DFT results

Calculations on Sr2TaNbF14 (Pm) (+1.5% biaxial strain in the (001) plane) with HSE06 yield a calculated electronic band gap of 6.94 eV.